a-SiO2 with a surface OH coverage of 4.1 per nm², tris(acetylacetonato)ruthenium adsorbed on a full inhibitor layer of bis(dimethylamino)dimethylsilane (bound by SiMe2(NMe2)2 + H* → SiC4H12N* + C2H7N; 2.1 per nm²), A = 1.45 nm² per cell by HSE06-D3(BJ)//r²SCAN+rVV10 (remark: not checked against measurements; crowded by its periodic images; one patch of a glass that a learned potential made; the slab has a lower form) => molecular adsorption energy (negative if bound) -0.94 eV
amorphous Si3N4 with surface densities of 4.3 NH2 and 4.3 NH per nm², hydridodimethylaluminium adsorbed, A = 1.16 nm² per cell by ωB97M-V//r²SCAN+rVV10 (remark: not checked against measurements; one patch of a glass that a learned potential made; the slab has a lower form) => molecular adsorption energy (negative if bound) -1.88 eV
clean Ru(0001), (tert-butylimido)tris(dimethylamido)tantalum adsorbed on a full inhibitor layer of (dimethylamino)trimethylsilane (bound by SiMe3(NMe2) → SiC5H14N* + ½ H2; 1.9 per nm²), A = 1.57 nm² per cell by r²SCAN+rVV10 (remark: not checked against measurements) => molecular adsorption energy (negative if bound) -0.33 eV